{"compound": "O-precovered Ru(0001) (5.9 O per nm²) with adsorbed NH₃", "system": "A = 1.02 nm²", "method": "r²SCAN+rVV10//rev-vdW-DF2", "remark": "the same calculation in rev-vdW-DF2 missed its lab check on clean surfaces", "adsorption energy (negative if bound) [eV]": -1.70, "change in adsorption energy from the clean surface (positive if weaker) [eV]": -0.40}
{"compound": "gaseous SnO(OH)2", "system": "name: dihydroxooxotin", "method": "ωB97M-V without VV10//ωB97X-D3(BJ)", "remark": "not checked against measurements", "mean static electronic polarizability [Å³]": 7.30}
{"compound": "amorphous In-Ga-Zn-O (In:Ga:Zn = 1:3:2)", "system": "O atom (bonded to 2 Ga and 1 Zn; 3.60 Å from the defect) at interstitial H (charge -1; as a hydroxyl; nearest metals Ga at 2.4 Å, Ga at 2.5 Å, Ga at 2.5 Å, Ga at 2.7 Å and In at 3.3 Å)", "method": "HSE06 on r²SCAN geometries", "remark": "such values missed their lab check; a learned potential made the glass; it may ionize in a larger cell; metals trap two of the electrons, and in HSE06 such forms are almost never as stable as charge +1", "quadrupole coupling C_Q of ¹⁷O [MHz]": 5.06}
{"compound": "Co substituting for Cu at the (211) twin boundary in θ-CuAl2", "system": "boundary loaded with 2.71 solute atoms per nm²", "method": "r²SCAN + Landauer transport", "remark": "this method missed its lab check on pure metals' clean boundaries; may include another fault beside the boundary; may not be converged", "specific resistance added to the clean boundary's [fΩ m²]": 0.113, "specific resistance [fΩ m²]": 1.03, "mean electron reflection probability [%]": 49.4, "Landauer conductance per area [×10¹⁵ S/m²]": 0.4813}
{"compound": "germanium-doped Hf₀.₅Zr₀.₅O₂, antipolar orthorhombic phase (Pbca), dopant concentration 3.12% of cation sites", "system": "cell and ions relaxed to zero stress, single Zr₁₆Hf₁₅GeO₆₄ SQS cell", "method": "GGA-PBEsol", "remark": "not checked against measurements", "energy relative to the polar Pca21 phase [meV per formula unit]": -1.9}
{"compound": "In₂O₃:Sb (Ia-3, [Sb] = 9.5×10²⁰ cm⁻³, 3.12% of In sites)", "system": "ordered array of neutral impurities, 6 nearest-neighbor O, pure host's r2SCAN lattice, local symmetry -3, spin-orbit coupling neglected", "method": "LAK on r²SCAN geometries", "remark": "not checked against measurements; another form is close in energy, and other methods may prefer it", "shift on doping of the lowest level into which the valence band edge splits [eV]": -0.354, "spectral weight of the lowest level into which the valence band edge splits [%]": 9, "shift on doping of the second-lowest level into which the valence band edge splits [eV]": -0.033, "spectral weight of the second-lowest level into which the valence band edge splits [%]": 85}
{"compound": "diamond (carbon)", "system": "Os_C, total magnetic moment 0 μB for q = 0 and 1 μB for q = -1", "method": "HISS", "remark": "this method missed its lab check", "transition level above valence band (0/-1) [eV]": 5.55, "transition level below conduction band (0/-1) [eV]": 0.46}
{"compound": "diamond cubic Si", "space_group": "Fd-3m", "system": "vacancy of Si next to a vacancy of Si, net spin 1 μB at charge -1 and 0 μB at charge -2", "method": "DD-r²SCAN", "remark": "the spin is unsure; may be a broken-symmetry spin state; such barriers missed their lab check, and real ones can be far lower", "Marcus capture barrier (electron capture at charge -1) [eV]": 0.01, "Marcus capture barrier (hole capture at charge -2) [eV]": 0.82}
{"compound": "(111)-cut slab of r-phase (R3) HfO₂ with 5 cationic layers and vacuum on both sides", "system": "indexed on a 5.1 × 5.1 × 5.1 Å cell, at -1.5% biaxial strain, bare, faces named by its polarization as cut", "method": "one-shot HSE06 on r²SCAN+rVV10 orbitals and geometries", "remark": "not checked against measurements", "energy of the equally strained crystal that it was cut from relative to the bulk monoclinic (P21/c) phase without strain [meV per cation]": 233.9}
{"compound": "substitutional Mo on Si sites at the MoSi₂(110)/TaN(0001) interface (tetragonal MoSi₂, N-terminated WC-type TaN)", "system": "single antisite per 0.71 nm², domain-matched 4:9 in surface cells, rotated 0.1°, residual strain of 2.8% and 2.5% in the TaN", "method": "GGA-PBEsol", "remark": "the same calculation in r2SCAN missed its lab check; an idealized interface, with no sites tried inside the TaN; the fracture surfaces are metastable", "Rice-Wang change in the work of separation per antisite atom (negative if embrittling) (antisite atom on the MoSi2 fracture surface) [eV]": -0.35}
{"compound": "low-density a-InGaZnO₄ (ρ = 5.53 g/cm³)", "system": "O atom (bonded to 3 In and 1 Zn; 3.64 Å from the defect) at an O vacancy (charge 0; the missing O was bonded to 2 In and 1 Ga; nearest metals Ga at 1.8 Å, In at 1.8 Å, In at 2.7 Å, Ga at 2.9 Å and Zn at 3.3 Å)", "method": "LAK on r²SCAN geometries", "remark": "such values missed their lab check; a learned potential made the glass", "quadrupole coupling C_Q of ¹⁷O [MHz]": 2.13}
{"compound": "cubic RuAl (ruthenium monoaluminide)", "space_group": "Pm3̄m, no. 221", "system": "shear displacement by [001] across the (110) plane, 2% biaxial compressive strain in the plane", "method": "PBEsol on r²SCAN geometries", "remark": "not checked against measurements", "unstable stacking fault energy (relaxed only along the normal) [mJ/m²]": 1138}